a shorted capacitor of tetragonal (P4mm) PbTiO3 (001) between Ir-ended IrAl(001) electrodes, 17 cation planes thick, ending in TiO2, CsCl-type IrAl strained to fit the film, abrupt single-domain model, planes counted from the interface that the polarization points away from by r2SCAN+rVV10 (remark: not checked against measurements; the electrode is strained by up to 8.3%) → mean cation Bader charge in cation plane 1 2.22 e, mean cation Bader charge in cation plane 2 1.44 e, mean cation Bader charge in cation plane 3 2.30 e, mean cation Bader charge in cation plane 4 1.43 e, mean cation Bader charge in cation plane 5 2.30 e, mean cation Bader charge in cation plane 6 1.43 e
a shorted capacitor of tetragonal (P4mm) PbTiO3 (001) between Pt(001) electrodes, 17 cation planes thick, ending in TiO2, fcc Pt strained to fit the film, abrupt single-domain model, with Zr in place of all the outermost cations at its top interface, polarized toward the top interface, planes counted from the interface that the polarization points away from by r2SCAN+rVV10 (remark: not checked against measurements) → mean cation Bader charge in cation plane 1 2.23 e, mean cation Bader charge in cation plane 2 1.43 e, mean cation Bader charge in cation plane 3 2.28 e, mean cation Bader charge in cation plane 4 1.42 e, mean cation Bader charge in cation plane 5 2.28 e, mean cation Bader charge in cation plane 6 1.42 e
wurtzite Al0.67Sc0.33N(0001) film sandwiched between Ti-terminated TiN(111) electrodes under short-circuit conditions, 6 cation layers thick, ordered alloy with zigzag minority-cation chains, rocksalt TiN strained to match the film, abrupt interfaces, single domain, layers numbered from the interface the polarization points away from by r2SCAN+rVV10 (remark: not checked against measurements; the electrode is strained by up to 5.6%) → mean cation Bader charge in cation plane 1 2.15 e, mean cation Bader charge in cation plane 2 2.23 e, mean cation Bader charge in cation plane 3 2.23 e, mean cation Bader charge in cation plane 4 2.23 e, mean cation Bader charge in cation plane 5 2.22 e, mean cation Bader charge in cation plane 6 1.73 e
MFM capacitor at V = 0 (film: Pca21 Hf0.5Zr0.5O2 (001), both electrodes: TiN (111) with Ti termination), 8 cation planes thick, ordered alloy, rock-salt TiN strained to fit the film, abrupt single-domain model, polarization counted from cubic fluorite, with 1/2 N added for each outermost cation at its top interface, polarized toward the top interface, planes counted from the interface that the polarization points away from by r2SCAN+rVV10 (remark: not checked against measurements) → mean cation Bader charge in cation plane 1 2.19 e, mean cation Bader charge in cation plane 2 2.67 e, mean cation Bader charge in cation plane 3 2.67 e, mean cation Bader charge in cation plane 4 2.67 e, mean cation Bader charge in cation plane 5 2.67 e, mean cation Bader charge in cation plane 6 2.66 e